First-principles data

According to r2SCAN, an In atom (bonded to 4 O; to 5 O without the defect; 2.68 Å from the defect) at an O vacancy (charge 0; the missing O was bonded to 4 In; nearest metals In at 2.1 Å, In at 2.2 Å, In at 2.6 Å, In at 2.7 Å and Zn at 3.3 Å) in a-InZnO (In:Zn = 5:1) (remark: not checked against measurements; a learned potential made the glass; the structure isn't a minimum in HSE06; with the core hole its sign may differ) has an initial-state contribution to the In 1s binding energy shift from the average over In atoms in the defect-free film of 0.54 eV and an initial-state In 1s core-level binding energy shift relative to the same atom in the defect-free structure of 0.14 eV. At the r2SCAN level, an In atom (bonded to 6 O; 2.99 Å from the defect) at an O vacancy holding two H (charge 0; as two H on metals; the missing O was bonded to 3 In; nearest metals In at 1.7 Å, In at 2.3 Å, In at 2.3 Å, In at 3.1 Å and In at 3.6 Å) in amorphous In-Ga-Zn oxide (In:Ga:Zn = 10:1:1) (remark: not checked against measurements; a learned potential made the glass; with the core hole its sign may differ) shows an initial-state contribution to the In 1s binding energy shift from the average over In atoms in the defect-free film of 0.25 eV and an initial-state In 1s core-level binding energy shift relative to the same atom in the defect-free structure of 0.14 eV. According to r2SCAN, an In atom (bonded to 6 O; 2.44 Å from the defect) at an O vacancy (charge +2; the missing O was bonded to 2 In and 2 Zn; nearest metals Zn at 2.0 Å, In at 2.4 Å, In at 2.4 Å, Zn at 3.0 Å and Ga at 3.4 Å) in amorphous In-Ga-Zn oxide (In:Ga:Zn = 1:1:2) (remark: not checked against measurements; a learned potential made the glass; includes a lasting rearrangement of the glass; without the cell's charged background, about 0.2 eV higher per unit of positive charge; with the core hole its sign may differ) has an initial-state contribution to the In 1s binding energy shift from the average over In atoms in the defect-free film of 0.71 eV and an initial-state In 1s core-level binding energy shift relative to the same atom in the defect-free structure of 0.31 eV. At the r2SCAN level, an In atom (bonded to 5 O; to 6 O without the defect; 2.51 Å from the defect) at interstitial H (charge +1; as a hydroxyl; nearest metals Ga at 2.4 Å, In at 2.5 Å, Ga at 2.5 Å, In at 2.6 Å and In at 3.3 Å) in a-InGaO (In:Ga = 3:1) (remark: not checked against measurements; a learned potential made the glass; without the cell's charged background, about 0.2 eV higher per unit of positive charge; with the core hole its sign may differ) shows an initial-state contribution to the In 1s binding energy shift from the average over In atoms in the defect-free film of -0.25 eV and an initial-state In 1s core-level binding energy shift relative to the same atom in the defect-free structure of 0.16 eV. At the r2SCAN level, an In atom (neighbours O at 2.06, 2.13, 2.13, 2.23 and 2.51 Å; H at 1.79 Å; nearest metal In at 3.16 Å; 1.79 Å from the defect) at interstitial H (charge -1; as H on metal; nearest metals In at 1.8 Å, In at 1.9 Å, In at 2.8 Å, In at 2.9 Å and In at 3.5 Å) in In2O3 in the amorphous phase (remark: not checked against measurements; a learned potential made the glass; usually not the lowest form at this charge; without the cell's charged background, about 0.2 eV higher per unit of positive charge; with the core hole its sign may differ) shows an initial-state contribution to the In 1s binding energy shift from the average over In atoms in the defect-free film of -0.10 eV and an initial-state In 1s core-level binding energy shift relative to the same atom in the defect-free structure of -0.16 eV. According to r2SCAN, an In atom (with a share of the trapped electrons; neighbours O at 2.16, 2.24, 2.24, 2.29 and 2.43 Å; nearest metal Zn at 2.66 Å; 2.57 Å from the defect) at interstitial H (charge -1; as a hydroxyl; nearest metals Zn at 2.5 Å, In at 2.6 Å, Ga at 2.6 Å, Zn at 2.6 Å and Zn at 2.7 Å) in a-In–Ga–Zn–O with cation ratio In:Ga:Zn = 2:1:2 (remark: not checked against measurements; a learned potential made the glass; it may ionize in a larger cell; metals trap two of the electrons, and in HSE06 such forms are almost never as stable as charge +1; without the cell's charged background, about 0.2 eV higher per unit of positive charge; with the core hole its sign may differ) has an initial-state contribution to the In 1s binding energy shift from the average over In atoms in the defect-free film of -0.03 eV and an initial-state In 1s core-level binding energy shift relative to the same atom in the defect-free structure of -0.05 eV. At the r2SCAN level, an In atom (with a share of the trapped electrons; neighbours O at 2.10, 2.12 and 2.15 Å; nearest metal Ga at 2.60 Å; 4.62 Å from the defect) at interstitial H (charge -1; as a hydroxyl; nearest metals Ga at 2.5 Å, In at 2.6 Å, In at 2.8 Å, In at 2.8 Å and In at 3.1 Å) in a-InGaZnO4 at a low density of 5.24 g/cm³ (remark: not checked against measurements; a learned potential made the glass; metals trap two of the electrons, and in HSE06 such forms are almost never as stable as charge +1; without the cell's charged background, about 0.2 eV higher per unit of positive charge; with the core hole its sign may differ) shows an initial-state contribution to the In 1s binding energy shift from the average over In atoms in the defect-free film of 0.23 eV and an initial-state In 1s core-level binding energy shift relative to the same atom in the defect-free structure of -0.07 eV. At the r2SCAN level, an In atom (bonded to 5 O; 2.78 Å from the defect) at interstitial H (charge +1; as a hydroxyl; nearest metals In at 2.7 Å, In at 2.7 Å, Ga at 2.8 Å, In at 2.8 Å and In at 2.9 Å) in a-InGaO (In:Ga = 1:1) (remark: not checked against measurements; a learned potential made the glass; includes a lasting rearrangement of the glass; without the cell's charged background, about 0.2 eV higher per unit of positive charge; with the core hole its sign may differ) shows an initial-state contribution to the In 1s binding energy shift from the average over In atoms in the defect-free film of -0.27 eV and an initial-state In 1s core-level binding energy shift relative to the same atom in the defect-free structure of 0.21 eV. At the r2SCAN level, an In atom (bonded to 5 O; 2.07 Å from the defect) at an O vacancy (charge +2; the missing O was bonded to 4 In; nearest metals In at 2.1 Å, In at 2.3 Å, In at 2.6 Å, In at 2.7 Å and Zn at 3.0 Å) in a-InZnO (In:Zn = 1:1) (remark: not checked against measurements; a learned potential made the glass; includes a lasting rearrangement of the glass; without the cell's charged background, about 0.2 eV higher per unit of positive charge; with the core hole its sign may differ) shows an initial-state contribution to the In 1s binding energy shift from the average over In atoms in the defect-free film of 0.77 eV and an initial-state In 1s core-level binding energy shift relative to the same atom in the defect-free structure of 0.11 eV. According to r2SCAN, an In atom (bonded to 6 O; 3.37 Å from the defect) at interstitial H (charge -1; as a hydroxyl; nearest metals Ga at 2.7 Å, In at 2.7 Å, In at 2.8 Å, In at 2.9 Å and In at 3.1 Å) in amorphous In-Ga-Zn oxide (In:Ga:Zn = 2:2:1) (remark: not checked against measurements; a learned potential made the glass; metals trap two of the electrons, and in HSE06 such forms are almost never as stable as charge +1; without the cell's charged background, about 0.2 eV higher per unit of positive charge; with the core hole its sign may differ) has an initial-state contribution to the In 1s binding energy shift from the average over In atoms in the defect-free film of 0.00 eV and an initial-state In 1s core-level binding energy shift relative to the same atom in the defect-free structure of 0.18 eV. According to r2SCAN, an In atom (bonded to 5 O; to 6 O without the defect; 2.27 Å from the defect) at an O vacancy (charge +2; the missing O was bonded to 2 In and 2 Zn; nearest metals Zn at 1.9 Å, In at 2.2 Å, In at 2.3 Å, Zn at 2.5 Å and In at 3.6 Å) in a-In–Ga–Zn–O with cation ratio In:Ga:Zn = 3:1:2 (remark: not checked against measurements; a learned potential made the glass; without the cell's charged background, about 0.2 eV higher per unit of positive charge; with the core hole its sign may differ) has an initial-state contribution to the In 1s binding energy shift from the average over In atoms in the defect-free film of 0.01 eV and an initial-state In 1s core-level binding energy shift relative to the same atom in the defect-free structure of 0.52 eV. At the r2SCAN level, an In atom (bonded to 5 O; 2.78 Å from the defect) at an O vacancy (charge +2; the missing O was bonded to 3 In and 1 Zn; nearest metals In at 2.1 Å, In at 2.4 Å, Zn at 2.5 Å, In at 2.8 Å and Zn at 3.1 Å) in amorphous In-Ga-Zn oxide (In:Ga:Zn = 2:1:1) (remark: not checked against measurements; a learned potential made the glass; includes a lasting rearrangement of the glass; without the cell's charged background, about 0.2 eV higher per unit of positive charge; with the core hole its sign may differ) shows an initial-state contribution to the In 1s binding energy shift from the average over In atoms in the defect-free film of -0.07 eV and an initial-state In 1s core-level binding energy shift relative to the same atom in the defect-free structure of -0.14 eV. According to r2SCAN, an In atom (bonded to 5 O; 3.17 Å from the defect) at an O vacancy (charge +2; the missing O was bonded to 3 In; nearest metals In at 2.1 Å, In at 2.2 Å, In at 2.3 Å, In at 3.2 Å and In at 3.3 Å) in a-In–Ga–Zn–O with cation ratio In:Ga:Zn = 3:1:1 (remark: not checked against measurements; a learned potential made the glass; without the cell's charged background, about 0.2 eV higher per unit of positive charge; with the core hole its sign may differ) has an initial-state contribution to the In 1s binding energy shift from the average over In atoms in the defect-free film of 0.03 eV and an initial-state In 1s core-level binding energy shift relative to the same atom in the defect-free structure of -0.06 eV. According to r2SCAN, an In atom (bonded to 5 O; to 6 O without the defect; 2.63 Å from the defect) at an O vacancy (charge +2; the missing O was bonded to 3 In; nearest metals In at 2.1 Å, In at 2.6 Å, In at 3.4 Å, In at 3.5 Å and In at 3.5 Å) in amorphous In-Zn oxide (In:Zn = 2:1) (remark: not checked against measurements; a learned potential made the glass; without the cell's charged background, about 0.2 eV higher per unit of positive charge; with the core hole its sign may differ) has an initial-state contribution to the In 1s binding energy shift from the average over In atoms in the defect-free film of 0.19 eV and an initial-state In 1s core-level binding energy shift relative to the same atom in the defect-free structure of 0.59 eV. According to r2SCAN, an In atom (with a share of the trapped electrons; neighbours O at 2.17, 2.20, 2.26 and 2.28 Å; nearest metal In at 3.18 Å; 5.02 Å from the defect) at interstitial H (charge -1; as a hydroxyl; nearest metals Zn at 2.5 Å, In at 2.7 Å, In at 2.7 Å, In at 2.9 Å and Ga at 3.1 Å) in a-In–Ga–Zn–O with cation ratio In:Ga:Zn = 4:2:3 (remark: not checked against measurements; a learned potential made the glass; it may ionize in a larger cell; metals trap two of the electrons, and in HSE06 such forms are almost never as stable as charge +1; without the cell's charged background, about 0.2 eV higher per unit of positive charge; with the core hole its sign may differ) has an initial-state contribution to the In 1s binding energy shift from the average over In atoms in the defect-free film of 0.28 eV and an initial-state In 1s core-level binding energy shift relative to the same atom in the defect-free structure of 0.28 eV. According to r2SCAN, an In atom (with a share of the trapped electrons; neighbours O at 2.08, 2.24 and 2.26 Å; nearest metal In at 2.93 Å; 1.35 Å from the defect) at an O vacancy (charge 0; the missing O was bonded to 3 In; nearest metals In at 1.3 Å, In at 2.2 Å, In at 3.0 Å, Zn at 3.3 Å and In at 3.3 Å) in amorphous In-Ga-Zn oxide (In:Ga:Zn = 5:1:6) (remark: not checked against measurements; a learned potential made the glass; includes a lasting rearrangement of the glass; with the core hole its sign may differ) has an initial-state contribution to the In 1s binding energy shift from the average over In atoms in the defect-free film of 0.35 eV and an initial-state In 1s core-level binding energy shift relative to the same atom in the defect-free structure of 0.40 eV. According to r2SCAN, an In atom (bonded to 6 O; 2.95 Å from the defect) at interstitial H (charge +1; as a hydroxyl; nearest metals Ga at 2.4 Å, In at 2.6 Å, In at 2.6 Å, In at 2.9 Å and Ga at 3.2 Å) in amorphous In-Ga-Zn oxide (In:Ga:Zn = 4:1:1) (remark: not checked against measurements; a learned potential made the glass; without the cell's charged background, about 0.2 eV higher per unit of positive charge; with the core hole its sign may differ) has an initial-state contribution to the In 1s binding energy shift from the average over In atoms in the defect-free film of 0.03 eV and an initial-state In 1s core-level binding energy shift relative to the same atom in the defect-free structure of 0.25 eV.